Crystal, Space group, Case, Method, Remark, Result
isolated neutral Li–Be diatomic system, -, "lowest electronic state found, relative to the separated-atom limit", scalar-relativistic CCSD(T), not checked against measurements, interaction energy at a separation of 2 Å 0.257 eV; interaction energy at a separation of 2.2 Å -0.098 eV
amorphous Al2O3 with 7.2 F per nm², -, "reaction Al* + 3 F* + 2 NH3(g) → Al vacancy + AlF3(NH3)2(g) at a top Al atom (originally bonded to 2 O and 2 F), 1.11 nm² cell", r2SCAN+rVV10, "not checked against measurements; one patch of a glass that a learned potential made; the surface is metastable, as it has a lower form", overall reaction energy per removed atom 0.48 eV
aqueous [Cr(NH3)5(H2O)]³⁺, -, "octahedral, quartet", B3LYP-D4/C-PCM with no outer waters, -, shortest bond length from Cr to ammonia 2.062 Å; longest bond length from Cr to ammonia 2.087 Å; Cr–O_w bond distance 2.053 Å
"initially bare cubic TaN(100), after replacing 5.2 N per nm² by 3 F each", -, 0.77 nm² slab cell, r2SCAN+rVV10, "a rebuilt layer, which a real surface needn't reach; r2SCAN+rVV10's magnetism here may be an artefact; the slab may be too thin; the starting surface has a lower form", "mean Bader charge of lifted surface Ta bonded to 1 F from the added atoms, before modification 1.65 e; ⟨q_Bader⟩ after modification, lifted surface Ta bonded to 1 added F 1.52 e; ⟨d(Ta–N)⟩ before modification (unbroken back bonds, lifted surface Ta bound to 1 added F) 2.250 Å; mean intact Ta–N back-bond length after modification for a raised surface Ta atom bound to 1 added F 2.171 Å"
"Si–O bond scission in aqueous Si(OSiH₃)F₂-OSiH₃, a molecular model of SiO₂, by H2O with the aid of H₂SO₄", -, "extra explicit H2O: 3, etchant: 1 mol/L, preassociated, mechanism: associative", ωB97M-V/C-PCM//B3LYP-D4, this method missed its lab check; the change with temperature is unreliable, "log₁₀(k_TST/s⁻¹) per bond (80 °C, [preassociated etchant] = 1 M) 2.2; log₁₀(k_TST/s⁻¹) per bond (160 °C, [preassociated etchant] = 1 M) 2.2"
non-crystalline InGaZnO₄, -, "In atom (neighbours O at 2.05, 2.07, 2.14, 2.15 and 2.27 Å; nearest metal Ga at 3.04 Å; 5.32 Å from the defect) at an O vacancy (charge +1; the missing O was bonded to 2 In and 1 Ga; nearest metals In at 1.9 Å, In at 2.0 Å, Ga at 2.6 Å, Ga at 2.7 Å and In at 3.5 Å)", r2SCAN meta-GGA, not checked against measurements; a learned potential made the glass; this method's Ga and In couplings were 30 to 70% too small in two measured radicals; the isotropic part lacks core polarization, ¹¹⁵In isotropic hyperfine coupling constant 105 MHz; weakest principal hyperfine coupling to the indium-115 nucleus 101 MHz; principal value of A(¹¹⁵In) with the second-largest magnitude 101 MHz; ¹¹⁵In A-tensor principal value (largest by absolute value) 113 MHz
Cu, "Fm3̄m, no. 225", Os substituting for Cu at the unstable stacking fault for 1/2[11̄0] slip on (110), RPBE on r2SCAN geometries, not checked against measurements, "ΔE_seg (site adjacent to the fault plane, nearest position, negative = segregation favored) 0.300 eV; minimum segregation energy among sites near the fault, negative if attractive 0.019 eV"
pseudomorphic silver on gold (100), -, -, r2SCAN+rVV10, this method missed its lab check on wetting, "differential formation energy per atom of monolayer 1, unstrained bulk metal reference (wetting if negative) -0.10 eV; energy change per atom on transferring metal from its unstrained bulk to monolayer 2 -0.04 eV; energy change per atom on transferring metal from its unstrained bulk to monolayer 3 0.01 eV; Δγ = (E_ML/sub − E_sub − N E_bulk)/A -0.18 J/m²; cohesive energy per atom of the first monolayer on the substrate, including film–substrate bonding, vs. free atoms (positive = bound) 3.27 eV; energy per atom for the first ML to go subsurface, under the outermost substrate layer -0.13 eV"
adsorbate-free Ir (111) facet, -, "surface Ir atom (bonded to 9 Ir, and to Si of the adsorbate; 0.1 Å above the adsorbate-free surface's top heavy atom; one of 2 alike) beside the adsorbed product of the step SiMe3* → SiMe2* + Me* (earlier: SiMe3(NMe2) dissociates at its bond to NMe2), adsorption density 0.98 nm⁻²", r2SCAN on r2SCAN+rVV10 geometries, the product may have lower forms, Bader atomic charge q(Ir) in the electronic ground state -0.47 e; q_Bader(Ir) with the core hole (hole charge included) -0.58 e
transition state for gas-phase ligand exchange between PtCl₂(CO)₂ and SiH₂I₂ to give PtClI(CO)₂ and SiH₂ClI, -, singlet-state reaction, ωB97X-D3(BJ), -, absolute frequency of the imaginary mode 82 cm-1; sum of Hirshfeld charges on the atoms of the first reactant 0.00 e
non-crystalline HfO₂ layer over a non-crystalline InGaZnO₄ underlayer, -, "interstitial H (charge +1; 1.7 Å into the amorphous HfO2 from the interface; nearest its centre are H at 0.0 Å, O at 1.0 Å and O at 1.7 Å) in a stack", PBEsol on HSE06 geometries, atoms' shifts narrowly missed their lab check; one small model of the interface, "O 1s ΔBE due to the defect (initial state, single atom, r = 3.4 Å from the defect centre) 0.20 eV; mean defect-induced chemical shift of the oxygen 1s binding energy (initial state, 2 atoms, lower-valued of 2 environments at 3.5 Å from the defect centre) 0.09 eV; change in O 1s binding energy on introducing the defect (initial-state model, single atom, higher in value of 2 kinds of site 3.5 Å from the defect centre) 0.15 eV"
gaseous PdMe2(tmeda), -, tmeda: tetramethylethylenediamine, PBE0-D3(BJ), -, dipole moment μ 6.43 D; ε_HOMO -5.11 eV; calculated ΔE_HOMO-LUMO 4.67 eV; zero-point energy (ZPE) 784.1 kJ mol⁻¹; standard molar entropy at 298 K 508 J/(mol K); calculated harmonic wavenumber of the strongest IR absorption band 2996 cm-1
polar orthorhombic (Pca21) Hf₀.₅Zr₀.₅O₂ with Be on 3.12% of the cation sites and compensating vacancies on 1.56% of the O sites, -, "fully relaxed Zr₁₆Hf₁₅BeO₆₃ supercell, one special quasi-random structure", r2SCAN+rVV10, -, "one third of the trace of the static dielectric tensor at fixed strain 22.6; static relative permittivity ε_r along the long axis a at constant strain 19.5; ε_22(0), electronic plus ionic, at fixed strain 24.1; low-frequency dielectric constant along [001], the polar axis, at constant strain 24.1"
6.25 cat.% Gd + 3.12 cat.% Si co-doped tetragonal ZrO₂ (P42/nmc) with compensating O vacancies on 1.56% of O sites, -, "fully relaxed Zr₂₉Gd₂SiO₆₃ supercell, one special quasi-random structure", r2SCAN meta-GGA, the same calculation in r2SCAN+rVV10 missed its lab check, "one third of the trace of the static dielectric tensor at fixed strain 36.6; smallest principal value of ε_r^S (static) 21.6; ε_2^S (static, ε_1^S ≤ ε_2^S ≤ ε_3^S, principal values) 44.0; maximum principal static dielectric constant, strain-clamped 44.3"
"near-interface C dangling bond (top-layer C_Si, three C–C back bonds) in model 4 of polar-face 4H-SiC/SiO₂", -, "0.9 Å into the 4H-SiC from interface 1, the Si face, (0001), of 4H-SiC against SiO2, total charge +1, reaction: C-H + H on an anion → bare C + H2", HISS, one path at one site in one model; the reactants have a lower arrangement; the same calculation in HSE06 missed its lab check, "energy of the initial state relative to the neutral dangling bond alone, H2 in the gas and a hole at the valence edge of 4H-SiC -2.75 eV"
isolated neutral Be–Ir diatomic system, -, most stable electronic state found, scalar-relativistic r2SCAN, -, energy spacing of the two most stable electronic configurations identified at an interatomic distance of 0.15 Å 0.55 eV; energy spacing of the two most stable electronic configurations identified at an interatomic distance of 0.2 Å 0.66 eV; energy spacing of the two most stable electronic configurations identified at an interatomic distance of 0.25 Å 0.75 eV; energy spacing of the two most stable electronic configurations identified at an interatomic distance of 0.3 Å 0.93 eV; energy spacing of the two most stable electronic configurations identified at an interatomic distance of 1.2 Å 0.18 eV